Computed values

| Formula | Case | Theory | Remark | Result |
|---|---|---|---|---|
| gaseous Ru(NMe2)2⁺ | doublet, cation of: bis(dimethylamido)ruthenium | r²SCAN-D4//ωB97X-D3(BJ) | - | electronic energy of the quartet relative to the doublet 0.18 eV |
| clean Ru(0001) | reaction Hf(OtBu)4 → Hf(OtBu)3* + OtBu* (Hf(OtBu)4 = tetrakis(tert-butoxo)hafnium) at a full inhibitor layer of butanal (bound by butanal → C4H7O* + ½ H2; 3.8 per nm²), less one molecule per cell,, surface cell area 1.57 nm² | rev-vdW-DF2//r²SCAN+rVV10 | not checked against measurements; the inhibitors move aside, over an unknown barrier | reaction energy (from the separated reactants to the adsorbed products) 0.01 eV |
| yttrium- and fluorine-doped TiO<sub>2</sub> anatase (1 Y in place of titanium and 1 F in place of oxygen in 8 formula units) | lowest-energy config. found, stress σ = 0 | r²SCAN+rVV10 | this method missed its lab check; these methods wrongly put other TiO2 phases below rutile | energy relative to the rutile phase -27.2 meV per formula unit |
| an As dangling bond (backed by two Ga) near the interface of Al2O3 on As-terminated GaAs(001) | 0.7 Å into the GaAs from interface 1, the upper As-terminated (001) face of GaAs against Al2O3 | HSE06 | one site in one model; this method failed its lab check on Si and SiC | effective correlation energy U (charge 0) -0.39 eV |